PET-OMat-S (machine-learned potential) predicts that CoCu$_3$ (space group #166) has an elastic stiffness constant C$_{44}$ of 48.45 GPa, a polycrystalline Poisson's ratio ν (Hill average) of 0.330, a speed of sound (longitudinal, polycrystalline) of 5.078 km s⁻¹, a polycrystalline shear wave velocity of 2.559 km s⁻¹ and an elastic Debye temperature θ$_D$ of 378.0 K.